Simulation summary

Rb4PuO4 (C2/m)
functional: r2SCAN+rVV10
d_NN(Pu–O): 1.97 Å
d_NN(Rb–O): 2.71 Å

Ti16C5N3 (Cm)
functional: r2SCAN
d_NN(Ti–N): 2.05 Å
d_NN(Ti–C): 2.07 Å

Cs6CdF8 (R-3)
functional: r2SCAN
d_NN(Cd–F): 2.27 Å
d_NN(Cs–F): 2.90 Å

Yb4Os6O19 (I23)
functional: r2SCAN
d_NN(Os–O): 1.93 Å
d_NN(Yb–O): 2.25 Å

cubic potassium chlorostannate
functional: r2SCAN+rVV10
d_NN(Sn–Cl): 2.44 Å
d_NN(K–Cl): 3.49 Å

Ni4GaSi (Pmc21)
functional: r2SCAN
d_NN(Ni–Si): 2.28 Å
d_NN(Ni–Ga): 2.38 Å

CsIn2Cl3 (Pmc21)
functional: r2SCAN+rVV10
d_NN(In–Cl): 2.66 Å
d_NN(Cs–Cl): 3.41 Å

Ba4Ag2O (P21/m)
functional: r2SCAN
d_NN(Ba–O): 2.48 Å
d_NN(Ba–Ag): 3.40 Å